Within r2SCAN-L, Cs2Zn2AsP (C2/m) (remark: doubtful) is found to have an electron effective mass m* of 0.39 m₀.
Within r²SCAN, Ga2Al3As4P (R3m, no. 160) is found to have an electron effective mass m* of 0.35 m₀.
Within GGA-PBEsol, Ba3SrCl4Br4 (I4mm, no. 107) (remark: doubtful) is found to have an electron effective mass m* of 0.74 m₀.
Within r²SCAN, In3Al3P5Bi (Cm, no. 8) is found to have an electron effective mass m* of 0.17 m₀.
Within optB86b-vdW, YNbO4 (P2/c, no. 13) is found to have an electron effective mass m* of 1.94 m₀.
Within DFT-LDA, K2LaBiS4 (P2/m) (remark: doubtful) is found to have an electron effective mass m* of 0.39 m₀.
Ca2TiPbO6 (Fm-3m, no. 225) was studied in rSCAN, where its electron effective mass m* equals 0.38 m₀.
Lu2AlGaW2O12 (P-3, no. 147) was studied in r²SCAN, where its electron effective mass m* equals 1.24 m₀.
Within GGA-PBEsol, LiGeP (R3m, no. 160) (remark: doubtful: the gap is so narrow that the bands may be inverted) is found to have an electron effective mass m* of 0.29 m₀.
Cs2SnCl4Br2 (I4/mmm, no. 139) was studied in GGA-PBEsol, where its electron effective mass m* equals 0.47 m₀.
Within mTASK, Na2TlInCl4 (P2/m, no. 10) is found to have an electron effective mass m* of 0.72 m₀.
RbCs3KF5 (Cm) was studied in GGA-PBEsol, where its electron effective mass m* equals 0.43 m₀.
KLiGeCl6 (F-43m, no. 216) was studied in r²SCAN, where its electron effective mass m* equals 0.47 m₀.
Within HISS, V2MoWO10 (P-4, no. 81) (remark: not the ground state; doubtful) is found to have an electron effective mass m* of 1.16 m₀.
NaLa2InTe4 (P2/m, no. 10) was studied in GGA-PBEsol (remark: doubtful: the gap is so narrow that the bands may be inverted), where its electron effective mass m* equals 0.52 m₀.
Rb2ZnSnTe4 (I-42m) was studied in OFR2, where its electron effective mass m* equals 0.34 m₀.
Within GGA-PBEsol, YCuSnSe2S (Cc, no. 9) is found to have an electron effective mass m* of 0.47 m₀.
Within r²SCAN, SrS3 (P-421m, no. 113) is found to have an electron effective mass m* of 0.66 m₀.
YSc2In3N6 (P-3m1, no. 164) was studied in WC, where its electron effective mass m* equals 0.34 m₀.
Within DFT-LDA, TlMgScCl6 (P312) (remark: doubtful) is found to have an electron effective mass m* of 1.87 m₀.
Ag3TaSe2Te2 (Cmm2) was studied in r²SCAN, where its electron effective mass m* equals 1.02 m₀.
Ga3Al4P6As (R3m, no. 160) was studied in GGA-PBEsol, where its electron effective mass m* equals 0.34 m₀.
Cd2YSbO6 (R3, no. 146) was studied in GGA-PBEsol, where its electron effective mass m* equals 0.28 m₀.
Within HSE, SnPb3Se2Te2 (R3m, no. 160) is found to have an electron effective mass m* of 0.13 m₀.